Calculated properties

| crystal | case | method | Xe partial atomic charge (Hirshfeld) [e] | F partial atomic charge (Hirshfeld) [e] |
|---|---|---|---|---|
| gaseous XeF⁻ | singlet, in loosely held pieces, anion of: xenon monofluoride | ωB97X-D3(BJ) | -0.11 | -0.89 |